- a-Sc2O3, one Ar atom, most stable location in one simulation box, center-to-nearest-atom distance in undisturbed glass: 0.81 Å, shortest contact: Ar···O 2.64 Å: r2SCAN on r2SCAN+rVV10 geometries (remark: not checked against measurements; a learned potential made the glass; bonds of the glass change) E_sol (vs. free gas, < 0 if bound) 2.42 eV
- N vacancy decorated with 2 H atoms in the interfacial region of Si3N4 on the polar faces of GaN, 1.4 Å deep in a-Si3N4 on N-face GaN (000-1), interface 2: DFT (r2SCAN) (remark: one site in one model; not checked against measurements) binding energy (positive if bound) relative to 2 separate atoms of interstitial H 1.8 Å into the amorphous Si3N4 (Fermi level at mid-gap of GaN) -1.90 eV, binding energy (positive if bound) relative to 2 separate atoms of interstitial H 1.8 Å into the amorphous Si3N4 (Fermi level at the CBM of GaN) -0.01 eV
- Ge(111) with a full monolayer of atomic H in atop positions, ordered monolayer of the alkene C6H12 (Ge-H* + R-CH=CH2 → Ge-CH2CH2R*, R = butyl), Γ = 3.61 molecules nm⁻², 1/cell: BEEF-vdW on rev-vdW-DF2 geometries (remark: not checked against measurements) reaction energy per molecule relative to the uncoated surface and gas-phase molecules (negative = favorable) -1.33 eV
- amorphous In-Zn mixed oxide with a molar In-to-Zn ratio of 1:2, O atom (bonded to 1 In and 3 Zn; 2.74 Å from the defect) at interstitial H (charge -1; as H on metal; nearest metals Zn at 1.6 Å, Zn at 1.9 Å, In at 2.2 Å, Zn at 3.0 Å and In at 3.4 Å): DFT (r2SCAN) (remark: such values missed their lab check; a learned potential made the glass; usually not the lowest form at this charge) nuclear quadrupole coupling constant C_Q of ¹⁷O 3.28 MHz, electric-field-gradient (EFG) asymmetry η 0.13
- single interstitial Ge atom in a-SiOCN:H with 11% H, defect charge +1, EF at mid-gap, mean over cells (lowest-energy site in each): PBEsol on r2SCAN geometries (remark: not checked against measurements; the glass is a bond-switching model) solution energy referenced to bulk Ge 2.67 eV, solution energy relative to an isolated Ge atom -1.48 eV
- TiSi (titanium monosilicide) (Pnma), vacancy-assisted Pt migration, Ti-site substitution plus Ti vacancy, b < c < a cell convention, element-rich limits at the elemental phases or spontaneous vacancy onset, ignoring other compounds: RPBE on r2SCAN geometries (remark: the same calculation in r2SCAN missed its lab check; diffusion in real samples may be far faster) Q with thermal equilibrium vacancies (Ti-rich limit) 5.66 eV, Q with thermal equilibrium vacancies (Si-rich limit) 4.19 eV
- bare AlN(10-10), ordered monolayer of the thiol C11H25NS (R-SH → RS* + H*, R = 11-aminoundecyl, H* on a surface anion): optB88-vdW on rev-vdW-DF2 geometries (remark: not checked against measurements; a small difference, which magnifies errors) differential reaction energy per molecule from 2.59 to 3.24 molecules/nm² (negative = favorable) -4.4 eV, differential reaction energy per molecule from 3.24 to 4.32 molecules/nm² (negative = favorable) -4.5 eV
- interphase-boundary diffusion of Al along coincidence-matched Mo(110)/Ti-terminated TiN(111), periodic interface cell with 14:13 surface cells, 0.8° between the lattices, TiN strain 0.2% × -2.7%: DFT (PBEsol) (remark: the same calculation in r2SCAN missed its lab check; an idealized interface) Q = E_f + Em along [-111] (E_f = 0 if no defect must form) 4.00 eV, Q = E_f + Em along [1-12] (E_f = 0 if no defect must form) 4.00 eV
- hydroxylated rutile SnO2(110), 4.7 OH_t and 4.7 OH_b per nm², surface O atom (bonded to Sn, and to Sn of the adsorbate; accepting an H bond from O; level with the adsorbate-free surface's top heavy atom) beside the adsorbed product of the step (O)2Sn(NMe2)2* + H2O → (O)2Sn(NMe2)(OH)* + HNMe2 (earlier: Sn(NMe2)4 binds at O-H and loses NMe2 as HNMe2, then the grafted group loses NMe2 as HNMe2 to another O-H), surface concentration Γ = 0.78 nm⁻²: r2SCAN+rVV10 (remark: one NMe2 had taken a further hydrogen beforehand, which the equation doesn't show; the product may have lower forms) bond distance R(O–Sn) 1.99 Å, O–Sn bond length to the adsorbate 1.94 Å, H···acceptor distance of the hydrogen bond accepted from O 2.22 Å
- clean (0001) surface of β-Si3N4, O atom (bonded to C, and to Si of the surface; one of 2 alike) of intact adsorbed CO2, surface concentration Γ = 0.67 nm⁻²: HSE06 ΔSCF on r2SCAN+rVV10 geometries (remark: not checked against measurements; the surface is metastable, as it has a lower form) O 1s BE shift (reference: O attached to C in CO2 vapor) -2.35 eV
- Ga on Si's site near the interface of SiO2 on the polar faces of Al0.25Ga0.75N, 2.0 Å into the amorphous SiO2 from interface 2, the N face, (000-1), of Al0.25Ga0.75N against SiO2, at a site bonded to 1 N + 3 O: hybrid DFT (HSE06) (remark: one site in one model; not converged with the cell's size; a broken-symmetry spin state; this method missed its lab check) U_eff (q = 0) 1.23 eV
- clean (100) face of silicon with p(2×2)-ordered buckled dimers, band of the symmetric Hf-C stretch of CH bonded to two C and Hf (one mode per cell) at the reacting site after the step HfCp(NMe2)3 → Hf(C5H5)(NMe2)2* + NMe2*, cell area 1.2 nm²: rev-vdW-DF2 (remark: not checked against measurements; the product may have lower forms) absolute IR intensity A per cell (E-field perpendicular to the surface) 0.3 km/mol